Simulation summary

rev-vdW-DF2 run on reaction N2H4* → NH2NH* + H* on Rh(211) precovered with 1.7 hfac per nm², 1.78 nm² cell, hfac: hexafluoroacetylacetonate (remark: this method missed its lab check on clean surfaces' barriers; the layer has a lower arrangement that the search missed; the barrier may be too high, as the path starts above the reactants' lowest state; the layer rearranges into a higher form than its reference, and a lower one may exist; the search may have missed a lower arrangement of the layer; any barrier to entering the layer is left out) finished: energy of the transition state relative to the gas-phase reactant = -1.07 eV
CCSD(T)//ωB97X-D3(BJ) run on the gas-phase dissociation Ni(CO)2(CNMe) → Ni(CO)2 + CNMe, CNMe: methyl isocyanide (remark: not checked against measurements; some of this molecule's thresholds have a large triples correction) finished: bond dissociation energy at 0 K = 1.67 eV